Simulation summary

We ran r²SCAN shifted to the HSE06 gap on F2O12Sr3Ta4 [R-3m, no. 166] and found that its optical absorption edge at 1 μm⁻¹ (direct transitions only) is 5.35 eV, its computed offset of the absorption onset above the band gap is 0.39 eV, its optical absorption edge at 10 μm⁻¹ (direct transitions only) is 5.81 eV, its α at 589 nm (direct transitions only) is 0.00 per μm and its ideal solar cell efficiency for a 0.5 μm thick absorber with direct absorption only is 0.0 %.

When AcBrHI [R3m, no. 160] is calculated with r²SCAN+rVV10 shifted to the HSE06 gap, the optical absorption edge at 1 μm⁻¹ (direct transitions only) is 4.84 eV, the computed offset of the absorption onset above the band gap is 0.14 eV, the optical absorption edge at 10 μm⁻¹ (direct transitions only) is 5.07 eV, the α at 589 nm (direct transitions only) is 0.00 per μm and the ideal solar cell efficiency for a 0.5 μm thick absorber with direct absorption only is 0.0 %.

We ran r²SCAN shifted to the HSE06 gap on the potassium sodium plutonium fluoride K2NaPuF6 [P21/c, no. 14] and found that its optical absorption edge at 1 μm⁻¹ (direct transitions only) is 6.22 eV, its computed offset of the absorption onset above the band gap is 2.29 eV, its optical absorption edge at 10 μm⁻¹ (direct transitions only) is 6.54 eV, its α at 589 nm (direct transitions only) is 0.00 per μm and its ideal solar cell efficiency for a 0.5 μm thick absorber with direct absorption only is 0.0 %.

We ran r²SCAN shifted to the HSE06 gap on the barium zirconium oxide Ba2Zr3O8 [C2/m, no. 12] and found that its optical absorption edge at 1 μm⁻¹ (direct transitions only) is 5.78 eV, its computed offset of the absorption onset above the band gap is 0.33 eV, its optical absorption edge at 10 μm⁻¹ (direct transitions only) is 6.14 eV, its α at 589 nm (direct transitions only) is 0.00 per μm and its ideal solar cell efficiency for a 0.5 μm thick absorber with direct absorption only is 0.0 %.

When PdB2O4 [I-42d] is calculated with r²SCAN shifted to the HSE06 gap, the optical absorption edge at 1 μm⁻¹ (direct transitions only) is 3.36 eV, the computed offset of the absorption onset above the band gap is 0.44 eV, the optical absorption edge at 10 μm⁻¹ (direct transitions only) is 3.93 eV, the α at 589 nm (direct transitions only) is 0.00 per μm and the ideal solar cell efficiency for a 0.5 μm thick absorber with direct absorption only is 2.0 %.

When C9H14ClNO4 [P-1, no. 2] is calculated with r²SCAN+rVV10 shifted to the HSE06 gap, the optical absorption edge at 1 μm⁻¹ (direct transitions only) is 5.54 eV, the computed offset of the absorption onset above the band gap is 0.11 eV, the optical absorption edge at 10 μm⁻¹ (direct transitions only) is 5.54 eV, the α at 589 nm (direct transitions only) is 0.00 per μm and the ideal solar cell efficiency for a 0.5 μm thick absorber with direct absorption only is 0.0 %.

We ran r²SCAN shifted to the HSE06 gap on Ba2ClInO3 [P4/nmm, no. 129] and found that its optical absorption edge at 1 μm⁻¹ (direct transitions only) is 4.14 eV, its computed offset of the absorption onset above the band gap is 0.74 eV, its optical absorption edge at 10 μm⁻¹ (direct transitions only) is 4.80 eV, its α at 589 nm (direct transitions only) is 0.00 per μm and its ideal solar cell efficiency for a 0.5 μm thick absorber with direct absorption only is 0.0 %.

We ran r²SCAN shifted to the HSE06 gap on B8O [C2/m, no. 12] and found that its optical absorption edge at 1 μm⁻¹ (direct transitions only) is 3.78 eV, its computed offset of the absorption onset above the band gap is 0.49 eV, its optical absorption edge at 10 μm⁻¹ (direct transitions only) is 4.44 eV, its α at 589 nm (direct transitions only) is 0.00 per μm and its ideal solar cell efficiency for a 0.5 μm thick absorber with direct absorption only is 0.4 %.